At the MACE-MPA-0 (machine-learned potential) level, C at the P position (C_P) in GaB4P4Sb [I-4, No. 82] (1 in 16) shows a substitution energy of 1.51 eV.

At the LDA level, Li at the Mg position (Li_Mg) in Mg2LaPt [Cmcm, No. 63] (1 in 12) (remark: doubtful: it includes the strain energy of another functional's geometry) shows a substitution energy of 0.39 eV.

At the WC level, Y at the La position (Y_La) in orthorhombic perovskite LaGaO3 (1 in 8) (remark: doubtful: it includes the strain energy of another functional's geometry) shows a substitution energy of 0.13 eV.

According to r2SCAN, Nb at the Ti position (Nb_Ti) in TiMoSi [P31m, No. 157] (1 in 9) has a substitution energy of 0.09 eV.

At the PBEsol level, Al at the Si position (Al_Si) in K2SiP2 [Ibam, No. 72] (1 in 6) shows a substitution energy of 0.24 eV.

At the r2SCAN level, Zr at the W position (Zr_W) in TaWMo3 [I4mm, No. 107] (1 in 5) shows a substitution energy of 0.10 eV.

According to r2SCAN+rVV10, Pt at the Ir position (Pt_Ir) in Ir2NiGa [Fm-3m, No. 225] (1 in 16) has a substitution energy of -0.24 eV.

According to r2SCAN, Zr substituting for Ta (next to 8 Ta) in Ta8Pt [Fmmm] (1 in 32) has a substitution energy of 0.55 eV.